Within HSE06, the (010) surface of Ca2Pd2Bi in C2/c (5.6 Å film) (remark: doubtful: it includes the strain energy of another functional's geometry) is found to have a specific surface energy of 0.74 J/m^2.

Within PBEsol, the point defect Fe_{Pt} in Rh2PtNi in P4/mmm (on 1 of 8 sublattice sites) (remark: doubtful: the average over energy may be far from the value at the Fermi level itself, and can even change the other way) is found to have a spin polarisation of the electronic states near the Fermi level of -12.78 %.

Within HSE06, the point defect Cu_{Cd} in Ag2CdSiSe3Te in Cm (on 1 of 4 sublattice sites) is found to have a calculated maximum gap around the Fermi energy of 1.155 eV and a calculated energy gap between occupied and unoccupied states of 0.000 eV.

The (1 1 0) surface of Pd2AgGa in P4/mmm (4.1-Å-thick slab) was studied in HSE12s, where its work function φ equals 4.25 eV.